{"formula": "Na2LaScSeS3", "sg": "Pm", "case": "at the lattice parameters of Na2YScSeS3", "xc": "GGA-PBEsol", "remark": "without LO-TO splitting", "highest-frequency Γ mode without LO–TO splitting [cm-1]": 299}
{"formula": "LuAu2In2", "sg": "I4/mmm", "xc": "PET-OMat-S (machine-learned potential)", "remark": "without LO-TO splitting", "highest-frequency Γ mode without LO–TO splitting [cm-1]": 175}
{"formula": "VW2MoSi8", "sg": "Cmmm", "xc": "PET-OMat-S (machine-learned potential)", "remark": "without LO-TO splitting", "highest-frequency Γ mode without LO–TO splitting [cm-1]": 428}
{"formula": "SrCdBiF", "sg": "P4/nmm", "case": "+2% strain along [110], no Poisson relaxation", "xc": "r²SCAN", "remark": "without LO-TO splitting", "highest-frequency Γ mode without LO–TO splitting [cm-1]": 217}
{"formula": "Pb4Bi2O", "sg": "I4/mmm", "xc": "GGA-PBEsol", "remark": "without LO-TO splitting", "highest-frequency Γ mode without LO–TO splitting [cm-1]": 140}
{"formula": "Hg7Se6Te", "sg": "R3m", "case": "at the lattice parameters of Cd7Se6Te", "xc": "r²SCAN", "remark": "without LO-TO splitting", "highest-frequency Γ mode without LO–TO splitting [cm-1]": 180}
{"formula": "aluminum(II) oxide", "sg": "Imm2", "xc": "PET-OMAD-S (machine-learned potential)", "remark": "without LO-TO splitting", "highest-frequency Γ mode without LO–TO splitting [cm-1]": 698}
{"formula": "MnGa2Al6", "sg": "P-62m", "xc": "MACE-MPA-0 (machine-learned potential)", "remark": "without LO-TO splitting", "highest-frequency Γ mode without LO–TO splitting [cm-1]": 298}
{"formula": "CaLaAsTe", "sg": "R3m", "xc": "r²SCAN", "remark": "without LO-TO splitting", "highest-frequency Γ mode without LO–TO splitting [cm-1]": 203}
{"formula": "BaCuAs", "sg": "P-6m2", "case": "at the lattice parameters of BaPdAs", "xc": "HSE", "remark": "without LO-TO splitting", "highest-frequency Γ mode without LO–TO splitting [cm-1]": 172}
{"formula": "Y4CuZn", "sg": "P4/mmm", "xc": "GGA-PBEsol", "remark": "without LO-TO splitting", "highest-frequency Γ mode without LO–TO splitting [cm-1]": 148}
{"formula": "SnSc4Te7", "sg": "P-3m1", "xc": "vdW-DF2", "remark": "without LO-TO splitting", "highest-frequency Γ mode without LO–TO splitting [cm-1]": 218}
{"formula": "W3Ir", "sg": "Pm-3n", "case": "at the lattice parameters of Cr3Ir", "xc": "HSE", "remark": "without LO-TO splitting", "highest-frequency Γ mode without LO–TO splitting [cm-1]": 412}
{"formula": "Mo3Ir", "sg": "Pm-3n", "case": "+2% [111] uniaxial strain", "xc": "r²SCAN", "remark": "without LO-TO splitting", "highest-frequency Γ mode without LO–TO splitting [cm-1]": 264}
{"formula": "AsS2", "sg": "C2", "xc": "PET-OMat-S+D3(BJ) (machine-learned potential)", "remark": "without LO-TO splitting", "highest-frequency Γ mode without LO–TO splitting [cm-1]": 485}
{"formula": "SrCu2Sn2", "sg": "C2/m", "case": "+2% [001] uniaxial strain", "xc": "PET-MAD-S 1.6 (machine-learned potential)", "remark": "without LO-TO splitting", "highest-frequency Γ mode without LO–TO splitting [cm-1]": 197}